Simulation summary

Formula  Symmetry  System  Method  Result
HgCd₂S₃  Imm2, orthorhombic  -  B3PW91  calculated minimum direct band gap 1.584 eV
CoN  F4̄3m, cubic  uniaxial strain ε = -1.2% along [111]  GGA-PBE  cell volume per atom 9.6 Å³ per atom
cubic SrTiO3  Pm-3m  at 4 GPa  rigid-ion Morse (force field)  lowest zone-center optical phonon frequency (negative if imaginary) 178.3 1/cm
Li4NiHg2Sn  R3m  +1.6% uniaxial strain along [0001], other dimensions held  WC  calculated VBM–CBM gap 0.00 eV
Mn₄TbLu  F4̄3m, cubic  -  SevenNet-0 (machine-learned potential)  ΔE_f 0.07 eV/atom
LuScMgGe₂  Cmmm, orthorhombic  -  GGA-PBEsol  theoretical density 6.583 g/cc; mean NN distance 2.670 angstrom; lattice constant a 9.813 angstrom; unit-cell parameter b 9.965 angstrom; c 4.019 angstrom; average nearest-neighbor distance at the 15-coordinate Sc site 3.226 angstrom
TaNbP2  Imm2  +3% uniaxial strain along [010]  r2SCAN meta-GGA  lattice constant a 3.289 angstrom; unit-cell parameter b 3.436 angstrom; c 11.34 angstrom; theoretical density 8.703 g/cc; mean NN distance 2.537 angstrom; shortest P nearest-neighbour distance 2.526 angstrom
Ag2TeO3  Pma2  -  DFT-LDA  calculated VBM–CBM gap 1.38 eV
Sb₂Ti₂O₇  Fd3̄m, cubic  using the Sb₂Sn₂O₇ cell parameters  GGA-PBEsol  mean NN distance 2.085 angstrom; average nearest-neighbor distance at the 6-coordinate Ti site 2.014 angstrom
Ta5Nb2Ru7  P4/mmm  +4.5% biaxial strain in the (001) plane, other dimensions held  GGA-PBEsol  DOS near E_F (about ±0.4 eV) 0.940 states/eV per atom; mean in-plane stress σ_∥ (positive = tensile) 19.45 GPa
NiIrSi₂  Pmn2₁, orthorhombic  -  r2SCAN meta-GGA  cell volume per atom 13.3 Å³ per atom
SrHfSb2Te2  P4mm  -  GGA-PBEsol  cell volume per atom 27.6 Å³ per atom